Calculated properties

* W₂MoS₅Se (Cm): PBE+D3(BJ) average layer spacing d_avg 6.092 Å
* Sn2GeSe6 (C2/m): r2SCAN+D3(BJ) average layer spacing d_avg 6.215 Å